We ran optB88-vdW on rev-vdW-DF2 geometries on an ordered monolayer of the phosphonic acid C12H27O3P (R-PO(OH)2 → RPO3* + H2, R = dodecyl) on bare TiN(100) (4.48 molecules per nm², 2 per cell) (remark: not checked against measurements; noisy by about 0.05 eV) and found that its φ (uncoated substrate) is 3.19 eV. We ran a mean-field microkinetic model on RPBE//rev-vdW-DF2 (worse than guessing on published processes) on thermal atomic layer deposition of CoSi₂ on the silicon-terminated (111) surface of CoSi₂ from Co(N,N'-diisopropylacetamidinate)2 followed by SiH₂I₂ (doses: 10 Pa for 2 s then 100 Pa for 10 s, with 5 s purges, iPr-amd: N,N'-diisopropylacetamidinate) (remark: this model missed its lab check; growth from the precursor alone may be false; the precursor already loosens a ligand as it lands; the model has no sink for the precursor's carbon, so any that stays limits growth; the precursor may be bound too weakly, as this method favours another spin; saturation is unsure, as dense layers rebuild the surface; no growth of CoSi2; that may be false, as this functional puts deposition too far uphill) and found that its net growth per cycle of cobalt at a deposition temperature of 100 °C is 0.00 atoms/nm², its net growth per cycle of silicon at a deposition temperature of 100 °C is 0.00 atoms/nm², its net growth per cycle of cobalt at a deposition temperature of 200 °C is 0.00 atoms/nm², its net growth per cycle of silicon at a deposition temperature of 200 °C is 0.00 atoms/nm², its net growth per cycle of cobalt at a deposition temperature of 300 °C is 0.00 atoms/nm² and its net growth per cycle of silicon at a deposition temperature of 300 °C is 0.00 atoms/nm². We ran CCSD(T)//ωB97X-D3(BJ) on the gas-phase reaction between SiH(CH₃)₃ and atomic O yielding Si(CH₃)₃ and OH by abstraction (remark: the same calculation in ωB97M-V missed its lab check on activation energies; a lower saddle may exist) and found that its Δ‡H at 298 K (triplet PES, referenced to separated reactants) is 8.2 kJ/mol. We ran r²SCAN+rVV10 on Al(NMe2)3 adsorbed on a free monolayer of MoS2 (coverage 0.72 × 10¹⁴ cm⁻², molecular state) and found that its E_def(surface) is 0.00 eV, its deformation energy of the adsorbate is 0.03 eV, its adsorbate-slab interaction energy, excluding deformation energies is -0.80 eV and its nonlocal dispersion contribution to the adsorption energy is -0.59 eV. When H₂S on the bare p(2×2)-reconstructed Ge(100) surface with buckled dimers (coverage 0.78 × 10¹⁴ cm⁻², molecular state) is calculated with RPA+rSE@PBEsol//r²SCAN+rVV10 (remark: this method missed its lab check), the adsorption energy E_ads (negative = exothermic) is -0.68 eV. We ran r²SCAN+rVV10//rev-vdW-DF2 on CH₃N on the (111) surface of nickel (remark: the same calculation in rev-vdW-DF2 missed its lab check) and found that its energy of formation from CH₄(g), NH₃(g) and H₂(g) is 0.61 eV. When the first intermediate in the aqueous cleavage of the Si-O bond of Si(OH)3-OTi(OH)3 (a cluster model of a silicate of Ti) by H3PO4 (3 further explicit waters, etchant at 1 mol/L, associative path; at this point: adduct) is calculated with ωB97M-V/SMD//B3LYP-D4, the Wiberg bond index (WBI) for the Si-O bond to the departing group is 0.67, the intrinsic atomic orbital (IAO) charge on the Si center is 1.87 e and the IAO partial charge of the leaving oxygen atom is -0.84 e. When the gas-phase reaction Rh(CH2CHCHCH2)Cp → Rh(CH2CHCHCH)Cp + H is calculated with ωB97M(2)//PBE0-D3(BJ) (remark: not checked against measurements), the Δ_rH(298 K) is 413.6 kJ/mol. We ran r²SCAN+rVV10 on the etch step HBr(g) → Br (on 3 Mo) + H (on 1 O) (HBr splitting its H-Br bond, starting over Mo and O) on Mo(110), with half a layer of O in threefold hollows (2×1) (surface area of 1.12 nm² per cell) and found that its ZPE correction to the adsorption energy before reaction is 0.03 eV and its reaction ZPE change, ΔZPE_rxn (product minus separated reactants) is 0.15 eV. We ran HSE06 ΔSCF on r²SCAN geometries on a Zn atom (with a share of the trapped electrons; neighbours O at 1.95 and 1.96 Å; nearest metal Zn at 2.59 Å; 1.35 Å from the defect) at an O vacancy (charge 0; the missing O was bonded to 1 In and 3 Zn; nearest metals Zn at 1.4 Å, Zn at 1.8 Å, Zn at 1.9 Å, In at 2.3 Å and Zn at 3.0 Å) in amorphous indium-zinc oxide (1:1 In:Zn) (remark: not checked against measurements; a learned potential made the glass) and found that its ΔE_B(Zn 2p) with respect to the pristine-film Zn average is 0.33 eV. When the SH⁺ + P(SH)₂ + 2e⁻ fragmentation channel of gas-phase P(SH)₃ under electron impact is calculated with ωB97M-V//ωB97X-D3(BJ) (remark: not checked against measurements), the thermochemical threshold at 0 K is 13.01 eV. When MoOF4 adsorbed on a full inhibitor layer of acetic acid (bound by AcOH → C2H3O2* + ½ H2; 7.4 per nm²), less one molecule per cell, on clean tungsten (110) surface (A = 1.48 nm² per cell) is calculated with r²SCAN+rVV10 (remark: the inhibitors move aside, over an unknown barrier), the closest Mo···O contact, Mo of the molecule to O of an inhibitor is 2.12 Å, the shortest distance from the molecule's O to the surface's W is 2.02 Å, the Δz of the precursor's Mo from the undisturbed layer's top heavy atom, positive above it is -1.2 Å and the net QTAIM (Bader) charge of the adsorbed species is -1.47 e. We ran LDA on r²SCAN geometries on the γ-line for a rigid shift of 1/6[112̄] on the (111) plane of ZnSe (F4̄3m) (glide set, 3% normal extension of the slip plane, enthalpy-type fault energy at the fixed normal stress this strain produces) (remark: not checked against measurements) and found that its unstable stacking fault energy γ_usf with relaxation only normal to the slip plane is 726 mJ/m² and its generalized stacking fault energy (GSFE) at the end of the slip path, relaxed only normal to the fault plane is 16.1 mJ/m². When ZrO₂ (polar orthorhombic Pca2₁) doped with Mg on 3.12% of the cation sublattice and charge-balanced by vacancies on 1.56% of O sites (film orientation (111), -1% biaxial strain, Zr₃₁MgO₆₃ simulation cell, one quasi-random structure) is calculated with r²SCAN+rVV10, the ECN of Mg is 5.5, the average bond length of Mg is 2.097 Å, the ECN of Zr is 6.7, the average bond length of Zr is 2.137 Å, the ECN of O is 3.4 and the average bond length of O is 2.135 Å. When the gas-phase oxidative addition Rh(Me-amd)(CO)2 + H2 → RhH2(Me-amd)(CO)2 (Me-amd: N,N'-dimethylacetamidinate) is calculated with PW6B95-D3(BJ)//ωB97X-D3(BJ) (remark: the same calculation in ωB97M-V missed its lab check on transition metals' reaction enthalpies), the Δ_rH(298 K) is 45.2 kJ/mol. We ran DD-RSH-CAM on N_{O} in wurtzite BeO (P6₃mc) (remark: the carriers may be the host's own; a charge may not be stable; the host's gap may be too wide; this method missed its lab check) and found that its E(4+/3+) - E_VBM is 1.57 eV, its E_CBM - E(4+/3+) is 10.10 eV, its E(3+/2+) - E_VBM is 2.00 eV and its E_CBM - E(3+/2+) is 9.68 eV.